Calculated properties

monoclinic Hf<sub>3</sub>TiN<sub>4</sub>Br<sub>4</sub> [Pm] by r2SCAN+D3(BJ) → electron effective mass m* 1.19 m0
cubic Ca<sub>3</sub>HgF<sub>8</sub> [Pm-3m] by DFT (r2SCAN) → electron effective mass m* 0.69 m0